Simulation summary

Cs$_2$Zn$_3$N$_2$S (P6/mmm, No. 191) was studied in DFT (PBE), where its cell parameter a equals 6.302 Å, its lattice parameter c equals 7.163 Å, its crystal density equals 3.518 g/cm3 and its ⟨d$_{NN}$⟩ equals 2.487 Å.
vacancy-ordered double perovskite Rb2SeBr6 (Fm-3m) was studied in DFT (PBE), where its cell parameter a equals 10.86 Å, its crystal density equals 3.787 g/cm3 and its ⟨d$_{NN}$⟩ equals 2.880 Å.